compound; space group; method; result
La₆ScMg; P4/mmm, #123; DFT (r2SCAN); "plasma energy 2.46 eV; root mean square (RMS) electron velocity on the Fermi surface 2.58 ×10⁵ m/s; ρλ 23.1 ×10⁻¹⁶ Ω m²; lowest plasma frequency ωp 2.40 eV; ωp,max 2.58 eV; ρλ along the most favorable axis 21.8 ×10⁻¹⁶ Ω m²"
K6InP3; P1; r2SCAN+rVV10; "nearest-neighbour In–P distance 2.52 angstrom; nearest-neighbour K–P distance 3.15 angstrom; distance between nearest potassium atoms 3.19 angstrom"
La₇TcBr₁₂; R3̄, #148; r2SCAN+rVV10 shifted to the HSE06 gap; "refractive index n (λ → ∞) 3.35; ε_inf 11.2; n(589 nm) 2.46; zero-frequency electronic birefringence Δn(0) 1.886; 589 nm birefringence 0.244; absorption threshold for vertical transitions at α = 1 μm⁻¹ 0.39 eV"
CsPdPu₂S₄; Cmcm, #63; DFT (r2SCAN); "nearest-neighbour Pd–S distance 2.38 angstrom; nearest-neighbour Pu–S distance 2.75 angstrom; nearest-neighbour Cs–S distance 3.34 angstrom"
KV₄O₁₀; Cmcm, #63; r2SCAN+U; "VLT (10 nm film) 88 %; width of the hyperbolic region 0.34 eV; absorptive part ε2 of the interband dielectric function averaged from 800 to 2500 nm 1.7"
Lu₂ZnO₄; C2/m, #12; r2SCAN shifted to the HSE06 gap; "absorption threshold for vertical transitions at α = 1 μm⁻¹ 4.55 eV; calculated excess of the optical onset over the energy gap 0.15 eV; absorption threshold for vertical transitions at α = 10 μm⁻¹ 6.12 eV; optical absorption coefficient for vertical transitions at a wavelength of 589 nm 0.00 per μm; theoretical maximum power conversion efficiency of a 0.5 μm thick solar cell from direct absorption 0.0 %"
BaCu₂; I4₁/amd, #141; DFT (r2SCAN); "imaginary part of the dielectric constant due to interband transitions at 0.5 eV 48; imaginary part of the dielectric constant due to interband transitions at 0.75 eV 32; imaginary part of the dielectric constant due to interband transitions at 1 eV 28; imaginary part of the dielectric constant due to interband transitions at 1.25 eV 22; imaginary part of the dielectric constant due to interband transitions at 1.5 eV 25; imaginary part of the dielectric constant due to interband transitions at 2 eV 13"
BaNb₁₀SiO₁₉; P6₃, #173; r2SCAN shifted to the HSE06 gap; "calculated excess of the optical onset over the energy gap 0.01 eV; absorption threshold for vertical transitions at α = 10 μm⁻¹ 1.79 eV; optical absorption coefficient for vertical transitions at a wavelength of 589 nm 22 per μm; theoretical maximum power conversion efficiency of a 0.5 μm thick solar cell from direct absorption 32.6 %"
caesium ruthenate (Cs₂RuO₄); Pnma, #62; DFT (r2SCAN); a-axis hole mass mh,a 47 m_e
RbTlAgCl₃; P2₁/m, #11; r2SCAN+rVV10; "VBM-referenced center of mass of the occupied Ag 4d partial DOS -2.13 eV; 3p-projected electron count per Cl site in the occupied bands 5.6; VBM-referenced center of mass of the occupied Cl 3p partial DOS -1.86 eV"
Ti5In2Bi; I4/mmm; DFT (r2SCAN); "Bader partial charge averaged over Ti sites 0.66 e; Bader partial charge averaged over In sites -0.87 e; Bader partial charge averaged over Bi sites -1.57 e"
RuPtGa₂; P4/mmm, #123; DFT (r2SCAN); "imaginary part of the dielectric constant due to interband transitions at 0.5 eV 18; imaginary part of the dielectric constant due to interband transitions at 0.75 eV 18; imaginary part of the dielectric constant due to interband transitions at 1 eV 21; imaginary part of the dielectric constant due to interband transitions at 1.25 eV 20; imaginary part of the dielectric constant due to interband transitions at 1.5 eV 17; imaginary part of the dielectric constant due to interband transitions at 2 eV 20"
ThCoSiC; P4/nmm, #129; DFT (r2SCAN); Fermi-level density of states g(EF) in the presence of SOC 0.42 per eV per atom
Ni3Mn2Ti(PO4)6; P1; hybrid DFT (HSE06); "largest sphere-integrated Mn moment magnitude 3.45 μB; largest sphere-integrated Ni moment magnitude 1.79 μB; largest sphere-integrated O moment magnitude 0.39 μB"
C₈H₁₄O₄; P2₁/c, #14; r2SCAN+rVV10 shifted to the HSE06 gap; "refractive index n (λ → ∞) 1.58; ε_inf 2.50; n(589 nm) 1.59; zero-frequency electronic birefringence Δn(0) 0.049; 589 nm birefringence 0.051; Abbe's number 69"
Tl₃BrCl₂; Immm, #71; r2SCAN+rVV10; "hole eff. mass (b direction) 0.39 m_e; a-axis hole mass mh,a 0.49 m_e; hole effective mass along [001] 0.51 m_e"
IrZnGe₂; Cmcm, #63; DFT (r2SCAN); "plasma energy 4.34 eV; root mean square (RMS) electron velocity on the Fermi surface 6.07 ×10⁵ m/s; ρλ 16.8 ×10⁻¹⁶ Ω m²; lowest plasma frequency ωp 3.33 eV; ωp,max 4.89 eV; ρλ along the most favorable axis 13.7 ×10⁻¹⁶ Ω m²"
BaHfSb₂; R3̄m, #166; r2SCAN+rVV10; "nearest-neighbour Hf–Sb distance 2.95 angstrom; nearest-neighbour Ba–Sb distance 3.43 angstrom"
IrZnSn; P4/nmm, #129; DFT (r2SCAN); DOS(EF) 0.27 per eV per atom
PtAgSn₂; P3̄m1, #164; DFT (r2SCAN); "average atomic basin volume of platinum from Bader analysis 23.2 Å^3; average atomic basin volume of silver from Bader analysis 20.3 Å^3; average atomic basin volume of tin from Bader analysis 21.8 Å^3"
Ru₄Ga₃Sn; P4/mmm, #123; DFT (r2SCAN); "imaginary part of the dielectric constant due to interband transitions at 3 eV 11; imaginary part of the dielectric constant due to interband transitions at 5 eV 5.4"
Na₃LiMo₂O₈·6H₂O; R3c, #161; DFT (r2SCAN); energy separation between the two highest valence bands 0.00 eV
LiSr₂AtO₆; C2/m, #12; DFT (r2SCAN); "nearest-neighbour At–O distance 1.98 angstrom; nearest-neighbour Li–O distance 2.13 angstrom; nearest-neighbour Sr–O distance 2.53 angstrom"
Mg₄MnO₅; C2/m, #12; r2SCAN+U; maximum spin moment within an atomic sphere 4.21 μB